Ru(0001), with a full layer of H in fcc hollows, surface Ru atom (bonded to 4 H and 9 Ru; 0.1 Å above the adsorbate-free surface's top heavy atom) beside adsorbed atomic Br, coverage 0.99 per nm² / r2SCAN on r2SCAN+rVV10 geometries (remark: a bond of the surface opens) / Bader charge of Ru (ground state) 0.19 e / Bader charge of Ru (with the core hole, counting its charge) -0.17 e